First-principles data

Calculations on NaO2Sb (Cc, No. 9) with r2SCAN yield a highest Γ-point phonon frequency without LO–TO splitting of 691 cm-1, a frequency ω of the phonon with the highest Raman intensity of 385 cm-1, a differential Raman cross-section per unit volume of the most intense peak above 50 cm⁻¹ of 475.1 10⁻⁹ per cm and steradian, a total Raman scattering efficiency above 50 cm⁻¹ (excluding LO modes) of 1679.1 10⁻⁹ per cm and steradian and a contribution of the strongest Raman mode to the total peak area above 50 cm⁻¹ (without longitudinal optical modes) of 28 %. Calculations on GeS2 (Ibam) with r²SCAN+rVV10 yield a highest Γ-point phonon frequency without LO–TO splitting of 455 cm-1, a frequency ω of the phonon with the highest Raman intensity of 392 cm-1, a differential Raman cross-section per unit volume of the most intense peak above 50 cm⁻¹ of 2006.0 10⁻⁹ per cm and steradian, a total Raman scattering efficiency above 50 cm⁻¹ (excluding LO modes) of 3659.7 10⁻⁹ per cm and steradian and a contribution of the strongest Raman mode to the total peak area above 50 cm⁻¹ (without longitudinal optical modes) of 55 %. With r2SCAN, we obtain for LiO4Rb2V (Cmc21, No. 36) a highest Γ-point phonon frequency without LO–TO splitting of 888 cm-1, a frequency ω of the phonon with the highest Raman intensity of 857 cm-1, a differential Raman cross-section per unit volume of the most intense peak above 50 cm⁻¹ of 75.5 10⁻⁹ per cm and steradian, a total Raman scattering efficiency above 50 cm⁻¹ (excluding LO modes) of 247.1 10⁻⁹ per cm and steradian and a contribution of the strongest Raman mode to the total peak area above 50 cm⁻¹ (without longitudinal optical modes) of 31 %. With r2SCAN, we obtain for Sr2Hf(CN2)4 (C2/m) a highest Γ-point phonon frequency without LO–TO splitting of 2133 cm-1, a strongest IR peak position (1800–2500 cm⁻¹) of 2106 cm-1, a strength of the most intense infrared absorption line from 1800 to 2500 cm⁻¹, normalised to the whole-spectrum total of 34 %, an IR intensity of the strongest mode between 1800 and 2500 cm⁻¹ of 8569 km/mol per formula unit and a ΣI_IR/V (1800–2500 cm⁻¹) of 79.08 km/mol per Å³. With r²SCAN+rVV10, we obtain for RbCaSb (P4/nmm) a highest Γ-point phonon frequency without LO–TO splitting of 204 cm-1. With r2SCAN, we obtain for InP3 (R-3m, No. 166) a highest Γ-point phonon frequency without LO–TO splitting of 433 cm-1, a frequency of the lowest-lying optical mode of 76 cm-1 and a root mean square phonon frequency ω_rms of 271 cm-1. With r²SCAN+rVV10, we obtain for K2Li2P4Th3 (P-3m1, No. 164) a highest Γ-point phonon frequency without LO–TO splitting of 445 cm-1, a frequency of the lowest-lying optical mode of 44 cm-1 and a ν(K) for oscillation in unison with its own images of 76 cm-1. Calculations on H8MnY (I-4m2, No. 119) with r2SCAN yield a highest Γ-point phonon frequency without LO–TO splitting of 2006 cm-1 and a frequency of the lowest-lying optical mode of -126 cm-1. With r2SCAN, we obtain for CKNO (Ima2, No. 46) a highest Γ-point phonon frequency without LO–TO splitting of 2212 cm-1, a wavenumber of the most intense Raman band in the 120–400 cm⁻¹ region of 135 cm-1, a Raman scattering efficiency of the strongest peak in the 120–400 cm⁻¹ range of 53.4 10⁻⁹ per cm and steradian, a total Raman scattering efficiency in the 120–400 cm⁻¹ range (excluding LO modes) of 221.9 10⁻⁹ per cm and steradian and a peak area of the strongest Raman mode in the 120–400 cm⁻¹ region normalized to the area of the entire spectrum of 16 %. With r2SCAN, we obtain for AsNa2PZn2 (P-6m2, No. 187) a highest Γ-point phonon frequency without LO–TO splitting of 311 cm-1, a frequency ω of the phonon with the highest Raman intensity of 280 cm-1, a differential Raman cross-section per unit volume of the most intense peak above 50 cm⁻¹ of 527.6 10⁻⁹ per cm and steradian, a total Raman scattering efficiency above 50 cm⁻¹ (excluding LO modes) of 652.7 10⁻⁹ per cm and steradian and a contribution of the strongest Raman mode to the total peak area above 50 cm⁻¹ (without longitudinal optical modes) of 81 %. Calculations on Cu2GaInO4 (R-3m, No. 166) with r2SCAN yield a highest Γ-point phonon frequency without LO–TO splitting of 739 cm-1, a frequency ω of the phonon with the highest Raman intensity of 693 cm-1, a differential Raman cross-section per unit volume of the most intense peak above 50 cm⁻¹ of 33.7 10⁻⁹ per cm and steradian, a total Raman scattering efficiency above 50 cm⁻¹ (excluding LO modes) of 81.6 10⁻⁹ per cm and steradian and a contribution of the strongest Raman mode to the total peak area above 50 cm⁻¹ (without longitudinal optical modes) of 41 %. With r²SCAN+rVV10, we obtain for ordered Ga0.5Al0.5Cl3 (P312, No. 149) a highest Γ-point phonon frequency without LO–TO splitting of 398 cm-1, a wavenumber of the most intense Raman band in the 120–400 cm⁻¹ region of 301 cm-1, a Raman scattering efficiency of the strongest peak in the 120–400 cm⁻¹ range of 198.1 10⁻⁹ per cm and steradian, a total Raman scattering efficiency in the 120–400 cm⁻¹ range (excluding LO modes) of 331.8 10⁻⁹ per cm and steradian and a peak area of the strongest Raman mode in the 120–400 cm⁻¹ region normalized to the area of the entire spectrum of 60 %. Calculations on KSbSn (P63mc, No. 186) with r2SCAN yield a highest Γ-point phonon frequency without LO–TO splitting of 179 cm-1, a ν (strongest IR line) of 115 cm-1, a ratio of strongest-line to total infrared intensity (I_max/I_tot) of 43 %, a band strength A of the most intense infrared absorption of 86 km/mol per formula unit and a summed intensity of all IR-active modes per unit volume of 1.83 km/mol per Å³. With r2SCAN, we obtain for BaPd2As2 (P4/mmm) a highest Γ-point phonon frequency without LO–TO splitting of 216 cm-1, a frequency of the lowest-lying optical mode of 74 cm-1 and a ν(Ba) for oscillation in unison with its own images of 73 cm-1. Calculations on ArCl2 (Ibam) with r²SCAN+D3 yield a highest Γ-point phonon frequency without LO–TO splitting of 493 cm-1. With r2SCAN, we obtain for H2PbSc2 (P63/mmc, No. 194) a highest Γ-point phonon frequency without LO–TO splitting of 1139 cm-1, a frequency of the lowest-lying optical mode of 43 cm-1 and a ν(H) for oscillation in unison with its own images of 1109 cm-1. With r2SCAN, we obtain for C2N2O2Sr (Fdd2, No. 43) a highest Γ-point phonon frequency without LO–TO splitting of 2259 cm-1, a strongest IR peak position (1800–2500 cm⁻¹) of 2251 cm-1, a strength of the most intense infrared absorption line from 1800 to 2500 cm⁻¹, normalised to the whole-spectrum total of 47 %, an IR intensity of the strongest mode between 1800 and 2500 cm⁻¹ of 1672 km/mol per formula unit and a ΣI_IR/V (1800–2500 cm⁻¹) of 26.77 km/mol per Å³. With r²SCAN+rVV10, we obtain for AlSbCl6 (P63) a highest Γ-point phonon frequency without LO–TO splitting of 492 cm-1, a Raman scattering efficiency of the strongest peak in the 120–400 cm⁻¹ range of 153.2 10⁻⁹ per cm and steradian, a total Raman scattering efficiency in the 120–400 cm⁻¹ range (excluding LO modes) of 523.9 10⁻⁹ per cm and steradian and a peak area of the strongest Raman mode in the 120–400 cm⁻¹ region normalized to the area of the entire spectrum of 26 %. With r2SCAN, we obtain for Cu2ScSi2 (I4/mmm, No. 139) a highest Γ-point phonon frequency without LO–TO splitting of 517 cm-1, a frequency of the lowest-lying optical mode of 142 cm-1 and a ν(Sc) for oscillation in unison with its own images of 172 cm-1. With r2SCAN, we obtain for H3TaV (P4/nmm, No. 129) a highest Γ-point phonon frequency without LO–TO splitting of 1478 cm-1, a frequency of the lowest-lying optical mode of 80 cm-1 and a ν(H) for oscillation in unison with its own images of 1316 cm-1. Calculations on Ca4Ga2As2S3 (P-3m1) with r2SCAN yield a highest Γ-point phonon frequency without LO–TO splitting of 339 cm-1, a ν (strongest IR line) of 233 cm-1, a ratio of strongest-line to total infrared intensity (I_max/I_tot) of 42 %, a band strength A of the most intense infrared absorption of 1878 km/mol per formula unit and a summed intensity of all IR-active modes per unit volume of 17.58 km/mol per Å³. With r2SCAN, we obtain for AsO4Sb (P21/m, No. 11) a highest Γ-point phonon frequency without LO–TO splitting of 896 cm-1, a wavenumber of the most intense Raman band in the 700–1400 cm⁻¹ region of 882 cm-1, a Raman scattering efficiency of the strongest peak in the 700–1400 cm⁻¹ range of 734.2 10⁻⁹ per cm and steradian, a total Raman scattering efficiency in the 700–1400 cm⁻¹ range (excluding LO modes) of 830.9 10⁻⁹ per cm and steradian and a peak area of the strongest Raman mode in the 700–1400 cm⁻¹ region normalized to the area of the entire spectrum of 41 %. With r²SCAN+rVV10, we obtain for cubic antiperovskite BrK3O a highest Γ-point phonon frequency without LO–TO splitting of 270 cm-1, a ν (strongest IR line) of 270 cm-1, a ratio of strongest-line to total infrared intensity (I_max/I_tot) of 70 %, a band strength A of the most intense infrared absorption of 874 km/mol per formula unit and a summed intensity of all IR-active modes per unit volume of 9.15 km/mol per Å³. With r2SCAN, we obtain for B2O6SnZr (R-3, No. 148) a highest Γ-point phonon frequency without LO–TO splitting of 1236 cm-1, a wavenumber of the most intense Raman band in the 120–400 cm⁻¹ region of 363 cm-1, a Raman scattering efficiency of the strongest peak in the 120–400 cm⁻¹ range of 122.5 10⁻⁹ per cm and steradian, a total Raman scattering efficiency in the 120–400 cm⁻¹ range (excluding LO modes) of 168.7 10⁻⁹ per cm and steradian and a peak area of the strongest Raman mode in the 120–400 cm⁻¹ region normalized to the area of the entire spectrum of 22 %.